[GGA-PBEsol] Pd2Zn3 (R-3m), Ga substituting for Zn (next to 6 Pd and 8 Zn), 1 in 21: substitution energy = -0.33 eV
[r²SCAN] ScAlGe (P4/nmm), (100) surface, 3.9 Å film: calculated electronic band gap = 0.00 eV
[PET-OMat-S (machine-learned potential)] Pd4Ni4PtFeMn2 (P1): Hill shear modulus = 75.58 GPa, aggregate Young's modulus Y (VRH) = 195.5 GPa, ω_max(Γ) of the simulation cell = 260.6 cm⁻¹, mixing energy relative to Mn2FePtNi8 and Mn2FePtPd8 in the Cm structure = 40.07 meV atom⁻¹, VRH Poisson's ratio = 0.293, polycrystalline longitudinal sound velocity = 4.949 km s⁻¹
[r²SCAN] intermetallic Fe6GaAl (P4/mmm), aluminum-site germanium, 1 in 4: a-axis length = 3.643 Å, lattice constant c = 7.283 Å, doped-site bond distance d_avg, averaged over the 12 nearest neighbours = 2.577 Å, lattice volume change on a per-atom basis = 0.025 %
[r2SCAN+D3(BJ)-ATM] RhPt4 (R-3m), Pd substituting for Pt (next to 12 Pt), 1 in 28: density of states N(E) averaged over approximately E_F ± 0.4 eV = 1.487 states/eV per atom
[HSE] intermetallic Ir3Zn2 (R-3m), (10-11) surface plane, 7.1 Å film (remark: doubtful: it includes the strain energy of another functional's geometry): surface energy per unit area = 2.33 J/m^2
[GGA-PBEsol] PdSeI2 (P-1), (110) surface plane, 10.7 Å film: mean distance to the closest neighbouring atom = 2.532 Å, film thickness t from the outermost nuclear positions = 10.38 Å, minimum nearest-neighbour distance = 2.397 Å
[r²SCAN] rock-salt ZrN (Fm-3m), Cr substituting for Zr, 3.7% Cr: a-axis length = 4.575 Å, doped-site bond distance d_avg, averaged over the 6 nearest neighbours = 2.202 Å, lattice volume change on a per-atom basis = -0.755 %
[HSE] lanthanum indium germanide (La3In2Ge), thin (10-10)-oriented layer, about 9 Å thick (on the ordered crystal's own axes): calculated electronic band gap = 0.00 eV
[HSE] SrRuIrGa2 (I-4m2), (100) surface, 8.5 Å film (remark: doubtful: it includes the strain energy of another functional's geometry): surface energy per unit area = 1.52 J/m^2
[rev-vdW-DF2] Nb2Se (P4/nmm), sheet, 2 layers: calculated electronic band gap = 0.00 eV
[r²SCAN] V2Ti2GeSi (P4mm), neutral germanium-on-titanium antisite (next to 4 Ge and 1 Si), 24-atom cell: mean radial displacement of the defect's first coordination shell (positive outward) = 0.062 Å, maximum displacement of a host atom from its unrelaxed position = 0.085 Å
[r²SCAN] MgTiIrGa (F-43m): a-axis length = 6.202 Å
[r²SCAN] Ga3In2P4As (Cm), neutral missing indium atom (next to 4 P), 30-atom cell, from the pure elements: defect formation enthalpy ΔH_f = 4.36 eV
[LDA] Ca2Zn2SiGe (P-6m2), (11-20) surface, 6.3 Å film: E_vac − E_F = 4.29 eV
[r²SCAN] TiCo2Ni (P4/mmm) (remark: doubtful): density of states N(E) averaged over approximately E_F ± 0.4 eV = 0.518 states/eV per atom, spin polarization around the Fermi energy = -82.98 %, maximum atom-resolved spin moment = 1.338 Bohr magnetons